With hybrid DFT (HSE06), we obtain for hexagonal BiAuSr in P6_3/mmc, #194 (-0.5% (10-10) biaxial strain) (remark: doubtful: the step to a band edge, which was taken from another method's bands, may not hold here) a calculated energy band gap of 0.00 eV.